Computed values

LDA run on Li2ZnSnSe2Te2 in #5 finished: formation energy per atom = -0.64 eV atom⁻¹
HSE run on Mg4RhCd in P4/mmm finished: formation energy per atom = -0.30 eV atom⁻¹
r²SCAN+rVV10 run on ZrTiSe4 in P2/m finished: formation energy per atom = -1.42 eV atom⁻¹
r²SCAN run on NbMoRu in #129 finished: formation energy per atom = -0.11 eV atom⁻¹
SG4 run on Ti2Sn in #65 finished: formation energy per atom = -0.41 eV atom⁻¹
r²SCAN run on InGaYP3 in P63mc finished: formation energy per atom = -0.63 eV atom⁻¹
r²SCAN run on ScHfAuZn in P4mm finished: formation energy per atom = -0.48 eV atom⁻¹
vdW-DF-cx run on Mg2C3 in Pnnm (remark: doubtful: it includes the strain energy of another functional's geometry) finished: formation energy per atom = 0.25 eV atom⁻¹ [experiment: formation enthalpy = 79.5 kJ/mol (298 K)]
LDA run on Mg3HgSe2Te2 in #160 finished: formation energy per atom = -0.79 eV atom⁻¹
GGA-PBEsol run on fluorite CeO2 finished: formation energy per atom = -3.50 eV atom⁻¹ [experiment: formation enthalpy = -1091 kJ/mol]
HSE06+D3(BJ) run on CsTaOI3Br in #1 finished: formation energy per atom = -1.66 eV atom⁻¹
LAK run on Ag3SbSe3 in #161 (remark: doubtful: it includes the strain energy of another functional's geometry) finished: formation energy per atom = -0.23 eV atom⁻¹